DFT results

Q: What does r2SCAN give for a Ga atom (bonded to 5 O; 3.40 Å from the defect) at an O vacancy holding two H (charge 0; as two H on metals; the missing O was bonded to 3 Ga; nearest metals Ga at 1.9 Å, Ga at 2.1 Å, Ga at 2.6 Å, Ga at 3.0 Å and Ga at 3.4 Å) in amorphous Ga-Zn-O with Ga:Zn = 5:1 (remark: not checked against measurements; a learned potential made the glass; with the core hole its sign may differ)?
A: The initial-state ΔBE(Ga 1s) vs. the Ga mean in the defect-free film is -0.78 eV and the initial-state Ga 1s core-level binding energy shift relative to the same atom in the defect-free structure is 0.23 eV.